{"formula": "Ti4Mn2Ir4NiPtAl4", "sg": "I-42m", "case": "on the lattice of Hf4Mn2Ir4NiPtAl4", "xc": "AM05", "density of states within about 0.4 eV of the Fermi level [states/eV per atom]": 0.473}
{"formula": "BaSr2MgAs2O", "sg": "I4mm", "case": "on the lattice of BaSr2MgSb2O", "xc": "HSE", "calculated smallest direct gap [eV]": 0.860}
{"formula": "Li7Ni3", "sg": "C2/m", "xc": "GGA-PBEsol", "formation energy [eV per atom]": 0.12}
{"formula": "B7P3As2Sb2", "sg": "R3m", "xc": "GGA-PBEsol", "remark": "doubtful: the gap is so narrow that the bands may be crossed or inverted", "calculated smallest direct gap [eV]": 1.196}
{"formula": "WVSSe2Te", "sg": "P3m1", "case": "on the lattice of WMoSSe2Te", "xc": "PBEsol+DMFT", "largest lasting moment of a d shell in the paramagnet [μB]": 0.612, "largest instantaneous moment of a d shell [μB]": 1.880, "mass enhancement of the quasiparticles": 1.547}
{"formula": "monoclinic ordered Sn0.5Ge2Si0.5N4", "sg": "Pm, #6", "xc": "LDA", "calculated smallest direct gap [eV]": 1.944}
{"formula": "monoclinic AgCsS3", "sg": "C2/c, #15", "xc": "GGA-PBEsol", "mean electron effective mass [electron masses]": 0.42}
{"formula": "C16H11IO", "sg": "P1", "xc": "GLLB-SC", "remark": "doubtful", "mean electron effective mass [electron masses]": 4.88}
{"formula": "trigonal S3Se5Ti3V", "sg": "P3m1, #156", "xc": "r2SCAN+D3(BJ)", "remark": "doubtful: the average over energy may be far from the value at the Fermi level itself, and can even change the other way", "density of states within about 0.4 eV of the Fermi level [states/eV per atom]": 0.344}
{"formula": "scheelite-type BaMoO4", "sg": "I41/a", "case": "+3% biaxial strain in the (001) plane, other dimensions held", "xc": "HSE", "calculated smallest direct gap [eV]": 5.683, "energy relative to the unstrained cell [meV/atom]": 11.10, "mean in-plane stress, positive in tension [GPa]": 3.523, "expt.": "unstrained BaMoO4 (scheelite, I41/a): optical gap = 4.47 eV (powder, ball-milled 30 min at 850 rpm, crystallite size 27 nm, UV-Vis absorption)"}
{"formula": "trigonal AuPdSb2", "sg": "P-3m1, #164", "case": "pressure: 2 GPa", "xc": "r²SCAN", "lattice constant a [Å]": 4.258, "lattice constant c [Å]": 5.550, "density [g/cm³]": 10.42, "mean distance to the nearest neighbour [Å]": 2.760, "shortest distance from Sb to its first shell of neighbours [Å]": 2.755, "longest distance from Sb to its first shell of neighbours [Å]": 2.897}
{"formula": "tetragonal Cl5Hf2O", "sg": "I4/mmm, #139", "xc": "PET-OMat-S (machine-learned potential)", "volume [Å³ per atom]": 27.7}